RPBE on rescaled r²SCAN geometries predicts that the He_{i} defect in iridium oxide (P42/mnm, no. 136) (at 1 bar He, assuming no compound formation) (remark: not checked against measurements) has a log10 of the helium solubility (atoms per host atom) at 100 °C of -37.6, a log10 of the helium solubility (atoms per host atom) at 400 °C of -23.6 and a log10 of the helium solubility (atoms per host atom) at 800 °C of -17.2.